Computed values

[HSE06] Ta3Zn2N (space group P4132), Hf substituting for Ta, 1 in 12 (remark: doubtful: it includes the strain energy of another functional's geometry): substitution energy = -0.2 eV
[PBEsol] Mo5Cr3N8 (space group Pmm2), neutral missing Mo atom (site 4 of 4), 32-atom cell: density of states within about 0.4 eV of the Fermi level = 0.506 states/eV per atom, spin polarisation near the Fermi level = 4.16 %, net spin moment of the cell = 2.857 μB, largest spin moment on one atom = 1.133 μB
[r2SCAN] ordered Mg0.5Hg0.5S, (010) thin film, about 9 Å thick (on the ordered crystal's own axes), with Zn for the outermost Hg: electron affinity = 3.9 eV
[PBEsol] ScMo5 (space group Cmmm): bulk modulus = 220 GPa